Relaxed structures from a DFT study of Mg on C's site next to interstitial H in C (Fd-3m)

They can include metastable forms and reference structures, such as a clean host or a free molecule. Learned potentials proposed many of the starting structures, and made any amorphous part.

A periodic cell (C255HMg, net moment 1 μB), relaxed in DD-r2SCAN (17.3% exact exchange):
257
Lattice="-7.0913 7.0913 7.0913 7.0913 -7.0913 7.0913 7.0913 7.0913 -7.0913" pbc="T T T"
C 7.88 6.295 -4.546
C 6.192 4.438 -4.439
C 5.312 5.318 -3.547
Mg 9.289 4.848 -3.038
C 4.425 4.43 -2.658
C 6.197 6.203 -2.662
C 4.431 7.977 -2.663
C 7.696 4.221 -2.449
C 5.298 3.537 -1.765
C 3.542 5.317 -1.774
C 5.317 7.091 -1.774
C 3.547 8.859 -1.78
C 8.809 3.48 -1.708
C 7.047 5.319 -1.738
C 4.42 2.654 -0.881
C 2.656 4.432 -0.887
C 0.887 6.204 -0.888
C 4.427 6.202 -0.886
C 2.659 7.964 -0.902
C 7.956 2.61 -0.837
C 6.162 4.427 -0.844
C 1.769 1.785 -0.013
C 5.311 1.768 0.004
C 8.86 1.75 0.022
C 3.538 3.546 0.003
C 7.075 3.538 0.024
C 1.771 5.318 -0.001
C 5.298 5.318 0.02
C 0.004 7.091 0.001
C 3.544 7.086 -0.006
C 1.777 8.842 -0.026
C 3.552 10.629 -0.019
C 2.654 9.711 0.841
C 9.749 -0.887 0.887
C 0.886 0.91 0.861
C 4.427 0.884 0.888
C 7.975 0.874 0.898
C 11.519 0.889 0.883
C 2.656 2.662 0.885
C 6.195 2.653 0.9
C 9.748 2.657 0.892
C 0.886 4.433 0.886
C 4.42 4.432 0.897
C 7.972 4.431 0.897
C -0.875 6.205 0.898
C 2.658 6.202 0.884
C 6.202 6.204 0.892
C 0.889 7.973 0.88
C 4.435 7.968 0.878
C -0.885 9.753 0.885
C 0.886 11.521 0.869
C 1.76 0.032 1.736
C 1.792 10.598 1.715
C -0.035 12.423 1.73
C 10.635 -1.771 1.772
C 5.317 -0.001 1.774
C 8.863 -0.006 1.778
C 12.403 0.003 1.767
C -0.002 1.78 1.767
C 3.543 1.776 1.773
C 7.09 1.769 1.779
C 10.636 1.773 1.774
C -1.774 3.547 1.773
C 1.771 3.547 1.772
C 5.312 3.547 1.779
C 8.863 3.545 1.777
C 0.005 5.319 1.777
C 3.539 5.318 1.777
C 7.089 5.319 1.778
C -1.77 7.092 1.777
C 1.772 7.087 1.769
C 5.32 7.087 1.772
C 3.55 8.847 1.756
C -0.001 8.861 1.769
C 2.787 11.378 2.449
C 0.89 9.743 2.648
C 4.469 9.711 2.645
C 9.748 -2.655 2.662
C 4.429 -0.885 2.658
C 7.978 -0.888 2.661
C 11.519 -0.884 2.656
C -0.896 0.897 2.659
C 2.657 0.896 2.659
C 6.206 0.889 2.662
C 9.75 0.885 2.659
C 0.885 2.663 2.658
C 4.432 2.664 2.662
C 7.978 2.659 2.661
C -0.886 4.433 2.659
C 2.657 4.433 2.661
C 6.203 4.433 2.662
C -2.659 6.205 2.661
C 0.888 6.203 2.66
C 4.431 6.203 2.659
C -0.889 7.973 2.66
C 2.66 7.969 2.652
H 1.477 -1.46 2.909
C 7.092 -3.544 3.544
C 10.633 -3.545 3.546
C 5.324 -1.765 3.539
C 8.863 -1.773 3.546
C -0.006 0.01 3.543
C 7.093 0.001 3.545
C 10.636 -0.001 3.544
C -1.776 1.777 3.542
C 1.773 1.779 3.546
C 5.337 1.795 3.549
C 8.865 1.772 3.545
C 0.001 3.547 3.544
C 3.545 3.549 3.547
C 7.096 3.552 3.547
C -1.773 5.317 3.545
C 1.773 5.318 3.545
C 5.317 5.319 3.546
C -0.002 7.087 3.545
C 3.544 7.089 3.543
C -1.793 8.846 3.545
C 1.766 8.852 3.538
C -0.044 10.607 3.538
C 3.593 10.587 3.477
C 3.574 0.048 3.561
C 9.747 -4.431 4.431
C 7.977 -2.658 4.43
C 4.45 -2.648 4.423
C 6.21 -0.881 4.433
C 9.749 -0.889 4.428
C 0.894 0.895 4.437
C 4.466 0.927 4.427
C 7.979 0.886 4.429
C -0.885 2.661 4.429
C 2.661 2.666 4.434
C 6.215 2.672 4.43
C 9.751 2.658 4.428
C -2.659 4.431 4.429
C 0.888 4.433 4.429
C 4.431 4.435 4.431
C 7.98 4.434 4.429
C -0.887 6.202 4.43
C 2.658 6.203 4.43
C 6.204 6.205 4.429
C -2.671 7.968 4.432
C 0.881 7.968 4.432
C 4.433 7.974 4.427
C -0.929 9.711 4.435
C 2.652 9.723 4.421
C 2.801 -0.656 4.59
C 7.09 -5.315 5.314
C 5.318 -3.542 5.315
C 8.862 -3.542 5.315
C 7.092 -1.771 5.317
C 5.335 0.016 5.323
C 8.865 -0.006 5.311
C 0.002 1.776 5.317
C 3.553 1.792 5.327
C 7.096 1.777 5.315
C -1.769 3.544 5.311
C 1.774 3.549 5.318
C 8.866 3.545 5.313
C 5.321 3.552 5.317
C -3.546 5.316 5.314
C 0.004 5.317 5.312
C 3.542 5.32 5.315
C 7.091 5.32 5.314
C -1.779 7.084 5.317
C 1.771 7.087 5.318
C 5.315 7.091 5.314
C -0.016 8.841 5.325
C -3.553 8.861 5.317
C 3.544 8.861 5.317
C 3.6 -1.698 5.374
C 1.796 0.06 5.363
C 4.428 -4.427 6.2
C 7.977 -4.425 6.197
C 6.208 -2.655 6.207
C 2.653 -2.647 6.235
C 0.89 -0.877 6.216
C 4.473 -0.87 6.249
C -0.884 0.886 6.202
C 2.656 0.934 6.25
C 6.214 0.894 6.207
C -2.655 2.655 6.194
C 0.889 2.666 6.208
C 4.436 2.67 6.208
C 7.981 2.656 6.196
C -4.43 4.429 6.196
C -0.876 4.433 6.192
C 2.658 4.435 6.205
C 6.203 4.435 6.198
C -2.659 6.201 6.199
C 0.886 6.202 6.204
C 4.425 6.205 6.197
C -4.435 7.978 6.2
C -0.896 7.965 6.21
C 2.656 7.972 6.207
C 5.315 -5.315 7.087
C 3.545 -3.545 7.095
C 7.091 -3.543 7.089
C 1.767 -1.765 7.106
C 5.339 -1.766 7.112
C -0.001 0.003 7.096
C 3.551 0.018 7.112
C -1.77 1.77 7.086
C 1.777 1.8 7.116
C 5.321 1.778 7.093
C 0.004 3.548 7.086
C 7.091 3.546 7.083
C 3.545 3.553 7.095
C -5.319 5.318 7.081
C -1.755 5.314 7.07
C 1.773 5.319 7.091
C 5.306 5.322 7.076
C -3.548 7.09 7.086
C -0.002 7.085 7.095
C 3.543 7.09 7.089
C -2.628 4.436 7.939
C 6.18 6.205 7.949
C 6.202 -4.428 7.975
C 4.435 -2.655 7.983
C 2.662 -0.879 7.988
C 0.889 0.893 7.984
C 4.436 0.895 7.989
C -0.879 2.657 7.971
C 2.658 2.675 7.992
C 0.887 4.434 7.977
C 4.428 4.436 7.975
C -4.434 6.204 7.965
C -0.885 6.202 7.975
C -1.759 3.542 8.85
C -3.519 5.301 8.818
C 3.546 -1.771 8.868
C 1.773 0.003 8.869
C 0.003 1.772 8.864
C 3.544 1.779 8.87
C 5.314 3.547 8.861
C 1.773 3.554 8.87
C 0.001 5.319 8.862
C -0.876 0.876 9.75
C -0.882 4.432 9.745
C 4.43 -4.43 9.75
C 2.66 -2.659 9.752
C 0.888 -0.888 9.753
C 2.658 0.888 9.753
C 0.887 2.662 9.751
C 4.427 2.659 9.752
C 3.545 -3.546 10.635
C 1.774 -1.773 10.637
C 0.004 -0.004 10.635
C 3.54 -0.004 10.637
C -1.755 1.754 10.63
C 1.771 1.774 10.637
C 2.657 -0.888 11.521
C 0.886 0.887 11.521
C -0.884 2.658 11.519
C 1.771 0 12.406
C 0.884 -0.885 13.289
C -0.891 0.891 13.288
C -0.006 0.006 14.169

A periodic cell (C255HMg, charge -1), relaxed in DD-r2SCAN (17.3% exact exchange):
257
Lattice="-7.0913 7.0913 7.0913 7.0913 -7.0913 7.0913 7.0913 7.0913 -7.0913" pbc="T T T"
C 6.205 6.211 -6.198
C 7.091 5.331 -5.303
C 5.323 7.095 -5.32
C 6.202 4.437 -4.424
C 4.432 6.208 -4.429
C 3.543 3.545 -3.542
C 7.089 3.547 -3.542
C 5.318 5.32 -3.542
C 8.86 5.318 -3.542
C 3.55 7.098 -3.548
C 2.657 2.659 -2.657
C 6.204 2.659 -2.656
C 4.436 4.427 -2.655
C 7.975 4.432 -2.657
C 2.668 6.195 -2.655
C 6.204 6.206 -2.657
C 4.436 7.979 -2.659
C 2.712 9.788 -2.677
C 3.543 1.773 -1.772
C 7.09 1.773 -1.772
C 1.772 3.543 -1.771
C 5.32 3.543 -1.772
C 8.862 3.545 -1.773
C 3.556 5.307 -1.774
C 7.09 5.32 -1.772
C 5.32 7.091 -1.771
C 3.554 8.866 -1.773
C 1.775 10.639 -1.769
C 1.869 6.994 -1.659
C 0.887 2.658 -0.886
C 4.432 2.658 -0.885
C 7.978 2.659 -0.888
C 2.66 4.426 -0.881
C 6.205 4.431 -0.885
C 0.895 6.174 -0.852
C 4.437 6.203 -0.881
C 2.689 7.968 -0.852
C 0.866 9.785 -0.835
C 0.001 0.002 0.002
C 1.771 1.772 0
C 5.315 1.769 -0.003
C 8.869 1.774 -0.006
C 0.001 3.542 0.002
C 3.547 3.542 0.004
C 7.094 3.548 -0.003
C 1.77 5.296 0.025
C 5.321 5.316 0.004
C -0.002 7.093 0.013
C 3.567 7.093 0.025
C 1.77 8.865 0.013
C 3.543 10.634 0
C 0.005 10.675 0.044
C 9.749 -0.886 0.886
C 0.886 0.887 0.888
C 4.409 0.879 0.866
C 7.984 0.879 0.878
C 11.547 0.891 0.864
C -0.881 2.659 0.884
C 2.658 2.657 0.89
C 6.207 2.656 0.887
C 9.766 2.665 0.868
C 0.888 4.421 0.9
C 4.435 4.428 0.892
C 7.984 4.454 0.866
C -0.886 6.206 0.892
C 2.663 6.2 0.898
C 6.206 6.205 0.89
C 0.885 7.978 0.895
C 4.442 7.975 0.9
C 2.657 9.749 0.892
C -0.895 9.758 0.906
C 0.881 11.545 0.912
C 5.274 -0.016 1.731
C 10.68 1.768 1.732
C 8.879 3.589 1.731
C 10.633 -1.77 1.777
C 1.77 0.001 1.775
C 8.865 -0.002 1.771
C 0.002 1.773 1.774
C 3.541 1.769 1.772
C 7.101 1.762 1.751
C -1.763 3.55 1.77
C 1.772 3.539 1.78
C 5.323 3.54 1.779
C 0.001 5.318 1.778
C 3.548 5.315 1.78
C 7.094 5.322 1.772
C -1.776 7.095 1.78
C 1.773 7.09 1.779
C 5.324 7.091 1.78
C -0.004 8.867 1.781
C 3.545 8.861 1.778
C -1.778 10.641 1.784
C 1.768 10.639 1.78
C 7.953 -0.939 2.622
C 6.146 0.808 2.605
C 9.802 0.91 2.622
C 8.055 2.717 2.605
C 9.746 -2.661 2.662
C 0.883 -0.88 2.668
C 4.412 -0.904 2.656
C -0.884 0.888 2.661
C 2.656 0.885 2.661
C -2.641 2.668 2.652
C 0.887 2.656 2.663
C 4.431 2.655 2.664
C -0.88 4.436 2.661
C 2.658 4.429 2.664
C 6.208 4.432 2.664
C -2.654 6.212 2.662
C 0.887 6.205 2.663
C 4.434 6.205 2.664
C -0.888 7.98 2.664
C 2.658 7.976 2.663
C 4.427 9.743 2.661
C -2.665 9.752 2.667
C 0.883 9.751 2.664
C 2.651 11.517 2.662
C 6.933 -0.238 3.393
C 9.101 1.93 3.393
C 8.856 -1.779 3.543
C 0 0.003 3.549
C 3.537 -0.006 3.546
C -1.767 1.776 3.544
C 1.771 1.772 3.548
C 0.002 3.546 3.547
C -1.759 5.332 3.548
C 1.772 5.319 3.548
C -3.546 7.094 3.549
C 0.002 7.095 3.549
C 3.544 7.091 3.548
C -1.775 8.865 3.55
C 1.768 8.861 3.549
C 5.317 8.861 3.547
C 3.531 10.622 3.548
C 5.277 -1.818 3.554
C 5.296 1.761 3.556
C 3.541 3.547 3.551
C -3.501 3.586 3.554
C 7.102 3.567 3.556
C 5.316 5.321 3.551
Mg 7.511 1.352 3.939
C 4.407 -2.685 4.429
C 7.975 -2.664 4.433
C 2.655 -0.889 4.433
C 6.166 -0.94 4.414
C 0.885 0.887 4.433
C 4.423 0.878 4.44
C -0.884 2.659 4.431
C 2.656 2.658 4.435
C 0.886 4.431 4.433
C 7.984 4.44 4.44
C -2.635 4.456 4.429
C 4.411 4.452 4.44
C -4.431 6.208 4.433
C -0.88 6.211 4.432
C 2.653 6.21 4.434
C 6.205 6.207 4.435
C -2.66 7.979 4.434
C 0.884 7.979 4.433
C 4.432 7.977 4.433
C 2.651 9.743 4.432
C 6.153 2.71 4.506
H 8.315 0.548 4.994
C 5.315 -3.552 5.316
C 3.54 -1.777 5.318
C 7.089 -1.783 5.319
C 1.77 0.002 5.318
C 5.315 -0.004 5.322
C 0 1.77 5.317
C 3.538 1.773 5.325
C -1.768 3.548 5.316
C 1.771 3.544 5.319
C 5.278 3.585 5.334
C -3.543 5.323 5.318
C 0.001 5.318 5.317
C 3.534 5.329 5.32
C 7.09 5.325 5.325
C -1.773 7.092 5.318
C 1.77 7.093 5.318
C 5.319 7.092 5.319
C 3.545 8.862 5.317
C 6.945 1.918 5.543
C 4.437 -4.434 6.2
C 2.658 -2.656 6.201
C 6.205 -2.663 6.205
C 0.886 -0.881 6.2
C 4.43 -0.886 6.206
C -0.886 0.885 6.206
C 2.655 0.886 6.208
C -2.656 2.658 6.205
C 0.884 2.651 6.2
C 4.414 2.663 6.222
C -4.433 4.433 6.206
C -0.886 4.426 6.2
C 2.654 4.434 6.206
C 6.199 4.449 6.222
C -6.206 6.208 6.208
C -2.663 6.205 6.201
C 0.885 6.203 6.203
C 4.429 6.209 6.206
C -4.439 7.977 6.2
C -0.887 7.976 6.204
C 2.66 7.978 6.203
C 6.169 0.905 6.256
C 5.332 -5.32 7.079
C 3.552 -3.542 7.082
C 1.772 -1.761 7.08
C 5.32 -1.771 7.091
C 0 0 7.092
C 3.54 0.002 7.096
C -1.771 1.77 7.093
C 1.769 1.771 7.093
C 5.28 1.766 7.135
C 0 3.531 7.079
C 3.535 3.549 7.1
C -5.322 5.322 7.096
C -1.777 5.311 7.082
C 1.77 5.314 7.088
C 5.314 5.328 7.1
C -3.559 7.091 7.08
C -0.002 7.085 7.085
C 3.549 7.093 7.088
C 4.437 -2.656 7.976
C 2.659 -0.881 7.976
C 0.885 0.886 7.979
C 4.409 0.891 8.003
C -0.888 2.652 7.975
C 2.652 2.658 7.985
C -2.664 4.426 7.976
C 0.881 4.407 7.955
C 4.427 4.436 7.985
C -4.438 6.204 7.976
C -0.893 6.188 7.959
C 0.004 5.274 8.824
C 3.552 -1.762 8.862
C 1.771 0.002 8.866
C -0.001 1.77 8.865
C 3.532 1.772 8.879
C -1.778 3.535 8.861
C 1.768 3.54 8.863
C -3.557 5.311 8.862
C 2.675 -2.64 9.747
C -0.896 4.413 9.744
C 0.887 -0.884 9.752
C -0.885 0.884 9.754
C 2.652 0.888 9.759
C 0.883 2.656 9.752
C 1.778 -1.766 10.637
C 0 0.001 10.639
C 1.769 1.772 10.641
C -0.004 3.539 10.635
C 0.885 0.886 11.524
C -0.887 2.656 11.523
C 1.77 0.002 12.409
C 0.002 1.771 12.408
C -0.88 0.888 13.291

A periodic cell (C255HMg, charge +1, net moment 2 μB), relaxed in r2SCAN:
257
Lattice="-7.1195 7.1195 7.1195 7.1195 -7.1195 7.1195 7.1195 7.1195 -7.1195" pbc="T T T"
C 7.111 5.338 -5.337
C 6.227 4.448 -4.448
C 9.802 4.418 -4.418
C 7.981 6.233 -4.405
C 6.208 8.016 -4.433
C 7.123 3.561 -3.561
C 5.335 5.342 -3.557
C 5.327 8.904 -3.55
C 10.681 3.536 -3.536
C 7.081 7.124 -3.518
C 6.235 2.673 -2.673
C 9.792 2.659 -2.658
C 8.011 4.449 -2.665
C 4.45 4.455 -2.672
C 2.669 6.229 -2.669
C 4.443 8.008 -2.664
C 6.211 6.231 -2.65
C 3.581 1.827 -1.827
C 7.131 1.785 -1.785
C 10.679 1.774 -1.773
C 1.784 3.566 -1.783
C 5.349 3.572 -1.785
C 8.903 3.559 -1.776
C 3.559 5.342 -1.779
C 7.119 5.343 -1.774
C 1.779 7.117 -1.779
C 5.329 7.12 -1.768
C 3.556 8.894 -1.78
C 2.732 0.953 -0.952
C 6.249 0.898 -0.897
C 9.79 0.887 -0.887
C 13.343 0.89 -0.89
C 0.889 2.675 -0.89
C 4.465 2.691 -0.896
C 8.016 2.673 -0.889
C 11.568 2.668 -0.887
C 2.671 4.454 -0.89
C 6.235 4.456 -0.888
C 0.892 6.228 -0.887
C 4.445 6.231 -0.884
C 2.668 8.005 -0.889
C 6.226 8.009 -0.883
C 4.45 9.784 -0.888
C 2.666 11.525 -0.918
C 3.805 0.178 -0.177
C 1.602 12.213 -0.177
C 7.127 0.002 -0.001
C 10.677 -0.001 0.001
C 14.204 -0.008 0.008
C 1.787 1.814 0.008
C 5.381 1.818 -0.004
C 8.902 1.78 0
C 12.452 1.783 0.005
C -0.003 3.566 0.005
C 3.566 3.57 -0.002
C 7.131 3.57 0
C 1.78 5.342 0.001
C 5.34 5.342 0.001
C 0 7.117 0
C 3.558 7.118 0.003
C 1.778 8.891 -0.001
C 5.34 8.896 0.004
C 3.561 10.666 0.005
Mg 2.168 -0.389 0.389
C 6.238 -0.891 0.891
C 9.789 -0.89 0.89
C 13.334 -0.897 0.897
C 4.494 0.918 0.887
C 8.013 0.89 0.889
C 11.564 0.89 0.892
C 2.676 2.684 0.897
C 6.249 2.687 0.889
C 9.789 2.669 0.89
C 0.889 4.454 0.892
C 4.452 4.454 0.89
C 8.014 4.454 0.889
C -0.89 6.229 0.89
C 2.669 6.23 0.89
C 6.23 6.23 0.891
C 0.89 8.005 0.889
C 4.449 8.007 0.892
C 2.67 9.78 0.891
C 0.861 11.525 0.887
C 0.827 0.953 0.953
H 3.084 -1.305 1.305
C 7.125 -1.783 1.783
C 10.677 -1.778 1.778
C 5.352 -0.005 1.782
C 8.9 -0.002 1.779
C 12.448 0.002 1.787
C -0.048 1.827 1.802
C 3.561 1.788 1.782
C 7.124 1.78 1.777
C 10.676 1.78 1.78
C 1.777 3.57 1.787
C 5.342 3.563 1.777
C 8.9 3.558 1.777
C 0 5.342 1.78
C 3.557 5.342 1.778
C 7.119 5.339 1.778
C 1.782 7.118 1.779
C 5.339 7.118 1.78
C -0.001 8.894 1.777
C 3.562 8.893 1.783
C 1.784 10.666 1.782
C 3.67 -1.891 1.891
C 1.602 0.178 2.026
C 6.24 -2.676 2.676
C 9.789 -2.665 2.665
C 4.48 -0.903 2.701
C 8.012 -0.892 2.67
C 11.564 -0.89 2.673
C 2.666 0.918 2.715
C 6.234 0.888 2.67
C 9.788 0.884 2.666
C 0.883 2.691 2.686
C 4.45 2.672 2.671
C 8.01 2.664 2.664
C 11.563 2.673 2.671
C 6.226 4.449 2.665
C 9.789 4.447 2.666
C -0.893 4.455 2.671
C 2.669 4.454 2.673
C 0.895 6.231 2.666
C 4.444 6.229 2.665
C 8.009 6.228 2.666
C -0.885 8.008 2.664
C 2.671 8.007 2.67
C 6.231 8.007 2.669
C 0.891 9.784 2.67
C 4.455 9.778 2.676
C 10.681 -3.548 3.548
C 8.898 1.768 3.55
C 7.114 3.55 3.548
C 5.327 5.338 3.548
C 8.897 5.333 3.55
C 0.011 7.12 3.55
C -1.771 8.904 3.548
C 7.125 -3.563 3.564
C 1.784 -1.782 3.573
C 5.362 -1.782 3.583
C 8.901 -1.779 3.56
C 3.561 -0.005 3.573
C 7.123 -0.004 3.561
C 10.676 -0.001 3.561
C 1.775 1.818 3.601
C 5.338 1.775 3.559
C -0.006 3.572 3.569
C 3.556 3.563 3.563
C 10.676 3.557 3.556
C -1.778 5.342 3.556
C 1.78 5.342 3.561
C 3.559 7.118 3.56
C 7.116 7.115 3.554
C 1.783 8.896 3.561
C 5.343 8.893 3.564
C 9.793 -4.428 4.428
C 8.009 0.883 4.447
C 9.787 2.65 4.432
C 6.226 2.663 4.447
C -2.669 4.448 4.448
C 4.444 4.449 4.447
C 8.002 4.433 4.429
C -0.871 6.231 4.432
C 6.207 6.225 4.428
C -2.654 8.016 4.429
C 0.896 8.009 4.447
C 6.232 -4.453 4.453
C 4.455 -2.676 4.461
C 8.012 -2.669 4.452
C 2.67 -0.891 4.459
C 6.24 -0.894 4.461
C 0.882 0.898 4.47
C 4.45 0.888 4.455
C -0.894 2.673 4.456
C 2.668 2.687 4.47
C 0.891 4.456 4.456
C 2.67 6.23 4.451
C 4.448 8.007 4.452
C 7.123 -5.343 5.343
C 5.343 -3.563 5.346
C 3.562 -1.783 5.346
C 7.125 -1.78 5.346
C 1.778 0.002 5.348
C 5.34 -0.004 5.344
C 3.556 1.78 5.345
C 7.114 1.768 5.335
C 8.895 3.518 5.302
C -1.782 3.561 5.344
C 5.327 3.55 5.335
C -3.558 5.338 5.332
C 0.005 5.343 5.34
C 3.557 5.339 5.34
C 7.071 5.318 5.292
C -1.739 7.124 5.302
C 1.782 7.119 5.34
C 5.333 7.115 5.337
C -0.006 1.785 5.352
C 1.779 3.57 5.352
C 2.671 -2.67 6.233
C 6.231 -2.669 6.233
C 0.89 -0.889 6.234
C 4.449 -0.892 6.233
C 2.668 0.89 6.234
C 6.226 0.883 6.23
C 8.001 2.65 6.222
C 0.89 2.673 6.236
C 4.443 2.664 6.231
C -0.886 4.449 6.232
C 6.208 4.433 6.223
C 2.668 4.454 6.235
C -2.626 6.233 6.202
C 0.893 6.231 6.23
C 4.445 6.228 6.23
C 7.946 6.167 6.167
C 3.559 -3.56 7.122
C 1.782 -1.778 7.121
C 5.339 -1.779 7.122
C 0 0 7.123
C 3.558 -0.002 7.121
C 1.779 1.78 7.123
C 5.329 1.768 7.119
C 7.081 3.518 7.116
C 0.003 3.559 7.124
C 3.556 3.558 7.121
C -1.768 5.338 7.125
C 1.781 5.341 7.122
C 5.329 5.333 7.118
C 6.207 -4.428 8.014
C 4.444 -2.665 8.01
C 2.669 -0.89 8.01
C 0.892 0.887 8.011
C 4.445 0.884 8.009
C 6.211 2.65 8.008
C -0.879 2.659 8.013
C 2.669 2.669 8.01
C -2.639 4.418 8.022
C 0.892 4.449 8.011
C 4.445 4.447 8.01
C 5.327 -3.548 8.902
C 3.557 -1.778 8.898
C 1.78 -0.001 8.898
C 5.34 -0.001 8.897
C 0.006 1.774 8.9
C 3.559 1.78 8.897
C -1.757 3.536 8.902
C 1.781 3.56 8.899
C 5.335 3.557 8.897
C 4.452 -0.89 9.785
C 2.671 0.89 9.785
C 0.892 2.668 9.789
C 4.45 2.673 9.784
C 3.566 0.002 10.669
C 1.784 1.783 10.673
C 2.676 -0.897 11.555
C 0.889 0.89 11.564
C 1.787 -0.008 12.425
